{"formula": "Ge2TeSe", "sg": "Pm", "case": "Te 3d core level, reference: NiTe2, in space group 164", "xc": "DFT-r2SCAN", "E_B referred to the Fermi level [eV]": 573.16, "core-level ΔE_b [eV]": 0.54, "initial-state CLS [eV]": -0.10, "final-state contribution to the core-level shift [eV]": 0.64}
{"formula": "VMnAs", "sg": "P4/nmm", "case": "V 2p core level, reference: vanadium, in space group 229", "xc": "DFT-r2SCAN", "E_B referred to the Fermi level [eV]": 512.68, "core-level ΔE_b [eV]": 0.58, "initial-state CLS [eV]": 0.62, "final-state contribution to the core-level shift [eV]": -0.03}
{"formula": "Zr3AlC2 MAX phase", "case": "C 1s core level, reference: graphite, in space group 194", "xc": "DFT-r2SCAN", "E_B referred to the Fermi level [eV]": 281.65, "core-level ΔE_b [eV]": -2.75, "initial-state CLS [eV]": -1.50, "final-state contribution to the core-level shift [eV]": -1.24}
{"formula": "alpha-Ti2Se", "case": "Ti 2p core level, reference: titanium, in space group 194", "xc": "DFT-r2SCAN", "E_B referred to the Fermi level [eV]": 453.76, "core-level ΔE_b [eV]": -0.04, "initial-state CLS [eV]": 0.05, "final-state contribution to the core-level shift [eV]": -0.09}
{"formula": "B33 TiNi", "sg": "Cmcm", "case": "Ni 2p core level, reference: NiAl, in space group 221", "xc": "DFT-r2SCAN", "E_B referred to the Fermi level [eV]": 853.04, "core-level ΔE_b [eV]": 0.24, "initial-state CLS [eV]": 0.46, "final-state contribution to the core-level shift [eV]": -0.22}
{"formula": "cubic FeGe", "case": "Ge 3d core level, reference: germanium, in space group 227", "xc": "DFT-r2SCAN", "E_B referred to the Fermi level [eV]": 29.04, "core-level ΔE_b [eV]": -0.32, "initial-state CLS [eV]": 0.01, "final-state contribution to the core-level shift [eV]": -0.34}
{"formula": "Ta3AlC2 MAX phase", "case": "Al 2p core level, reference: aluminium, in space group 225", "xc": "DFT-r2SCAN", "E_B referred to the Fermi level [eV]": 72.52, "core-level ΔE_b [eV]": -0.18, "initial-state CLS [eV]": -0.52, "final-state contribution to the core-level shift [eV]": 0.34}
{"formula": "cubic Si7C", "sg": "P-43m", "case": "Si 2p core level, reference: silicon, in space group 227", "xc": "DFT-r2SCAN", "E_B referred to the Fermi level [eV]": 98.86, "core-level ΔE_b [eV]": 0.07, "initial-state CLS [eV]": 0.26, "final-state contribution to the core-level shift [eV]": -0.18}
{"formula": "hexagonal Laves phase ZrOs2", "case": "Zr 3d core level, reference: zirconium, in space group 194", "xc": "DFT-r2SCAN", "E_B referred to the Fermi level [eV]": 179.21, "core-level ΔE_b [eV]": 0.41, "initial-state CLS [eV]": 0.25, "final-state contribution to the core-level shift [eV]": 0.16}
{"formula": "tetragonal Pd4Se", "sg": "P-421c", "case": "Pd 3d core level, reference: palladium, in space group 225", "xc": "DFT-r2SCAN", "E_B referred to the Fermi level [eV]": 335.56, "core-level ΔE_b [eV]": 0.48, "initial-state CLS [eV]": -0.05, "final-state contribution to the core-level shift [eV]": 0.53}
{"formula": "tetragonal LaPdGa6", "sg": "P4/mmm", "case": "Pd 3d core level, reference: palladium, in space group 225", "xc": "DFT-r2SCAN", "E_B referred to the Fermi level [eV]": 337.17, "core-level ΔE_b [eV]": 2.09, "initial-state CLS [eV]": 1.34, "final-state contribution to the core-level shift [eV]": 0.75}
{"formula": "Au8Al2Sn", "sg": "C2/m", "case": "Au 4f core level, reference: gold, in space group 225", "xc": "DFT-r2SCAN", "E_B referred to the Fermi level [eV]": 84.67, "core-level ΔE_b [eV]": 0.67, "initial-state CLS [eV]": 0.63, "final-state contribution to the core-level shift [eV]": 0.04}
{"formula": "FeSi-type MnSi", "case": "Si 2p core level, reference: silicon, in space group 227", "xc": "DFT-r2SCAN", "E_B referred to the Fermi level [eV]": 99.19, "core-level ΔE_b [eV]": 0.40, "initial-state CLS [eV]": 0.60, "final-state contribution to the core-level shift [eV]": -0.19}
{"formula": "B1 YSb", "case": "Sb 3d core level, reference: antimony, in space group 166", "xc": "DFT-r2SCAN", "E_B referred to the Fermi level [eV]": 526.90, "core-level ΔE_b [eV]": -1.30, "initial-state CLS [eV]": -1.54, "final-state contribution to the core-level shift [eV]": 0.24}
{"formula": "orthorhombic YPd", "sg": "Cmcm", "case": "Pd 3d core level, reference: palladium, in space group 225", "xc": "DFT-r2SCAN", "E_B referred to the Fermi level [eV]": 336.62, "core-level ΔE_b [eV]": 1.54, "initial-state CLS [eV]": 0.82, "final-state contribution to the core-level shift [eV]": 0.71}
{"formula": "lautite (CuAsS)", "sg": "Pnma", "case": "S 2p core level, reference: 2H-TaS2, in space group 194", "xc": "DFT-r2SCAN", "E_B referred to the Fermi level [eV]": 162.69, "core-level ΔE_b [eV]": 1.88, "initial-state CLS [eV]": 1.70, "final-state contribution to the core-level shift [eV]": 0.18}
{"formula": "Zr2CS MAX phase", "sg": "P63/mmc", "case": "S 2p core level, reference: 2H-TaS2, in space group 194", "xc": "DFT-r2SCAN", "E_B referred to the Fermi level [eV]": 162.64, "core-level ΔE_b [eV]": 1.83, "initial-state CLS [eV]": 1.54, "final-state contribution to the core-level shift [eV]": 0.30}
{"formula": "tetragonal Co2B", "sg": "I4/mcm", "case": "B 1s core level, reference: ZrB2, in space group 191", "xc": "DFT-r2SCAN", "E_B referred to the Fermi level [eV]": 188.28, "core-level ΔE_b [eV]": 0.38, "initial-state CLS [eV]": 0.64, "final-state contribution to the core-level shift [eV]": -0.26}
{"formula": "eta-AuSn4", "sg": "Ccce", "case": "Sn 3d core level, reference: white tin, in space group 141", "xc": "DFT-r2SCAN", "E_B referred to the Fermi level [eV]": 485.12, "core-level ΔE_b [eV]": 0.22, "initial-state CLS [eV]": 0.16, "final-state contribution to the core-level shift [eV]": 0.06}
{"formula": "rhombohedral Bi8Te9", "sg": "R-3m", "case": "Te 3d core level, reference: NiTe2, in space group 164", "xc": "DFT-r2SCAN", "E_B referred to the Fermi level [eV]": 572.81, "core-level ΔE_b [eV]": 0.19, "initial-state CLS [eV]": -0.23, "final-state contribution to the core-level shift [eV]": 0.42}
{"formula": "hexagonal YSi2", "sg": "P6/mmm", "case": "Si 2p core level, reference: silicon, in space group 227", "xc": "DFT-r2SCAN", "E_B referred to the Fermi level [eV]": 98.96, "core-level ΔE_b [eV]": 0.17, "initial-state CLS [eV]": 0.81, "final-state contribution to the core-level shift [eV]": -0.63}
{"formula": "hexagonal Co3Si", "sg": "P63/mmc", "case": "Si 2p core level, reference: silicon, in space group 227", "xc": "DFT-r2SCAN", "E_B referred to the Fermi level [eV]": 99.52, "core-level ΔE_b [eV]": 0.73, "initial-state CLS [eV]": 0.90, "final-state contribution to the core-level shift [eV]": -0.17}
{"formula": "rhombohedral Pt2Te3", "sg": "R-3m", "case": "Te 3d core level, reference: NiTe2, in space group 164", "xc": "DFT-r2SCAN", "E_B referred to the Fermi level [eV]": 573.01, "core-level ΔE_b [eV]": 0.39, "initial-state CLS [eV]": 0.22, "final-state contribution to the core-level shift [eV]": 0.17}
{"formula": "cubic Zr6Co7Al16", "sg": "Fm-3m", "case": "Co 2p core level, reference: CoTe2, in space group 164", "xc": "DFT-r2SCAN", "E_B referred to the Fermi level [eV]": 778.07, "core-level ΔE_b [eV]": 0.01, "initial-state CLS [eV]": 0.32, "final-state contribution to the core-level shift [eV]": -0.31}